a C vacancy near the interface of SiO2 on 4H-SiC(11-20) (6.8 Å past interface 2 into 4H-SiC, position bonded to 4 silicon atoms) was studied in r2SCAN (remark: one site in one model; the same calculation in HSE06 missed its lab check), where its effective correlation energy U_eff at charge state +1 equals 0.20 eV, its effective correlation energy U_eff at charge state 0 equals 1.01 eV and its effective correlation energy U_eff at charge state -1 equals 0.00 eV.
Within DD-PBE0, O interstitial defect in a low-density amorphous InGaZnO$_{4}$ network (5.53 g cm⁻³) (site geometry at q = 0: peroxide, O(1)–In 2.29, 2.29 Å, O(2)–In 2.12, 2.22, 2.31 Å) (remark: a learned potential made the glass; not checked against measurements, and a related check on crystals missed; a single hole may be bound too weakly; one site in one model) is found to have an effective electron correlation energy (U) of -0.36 eV.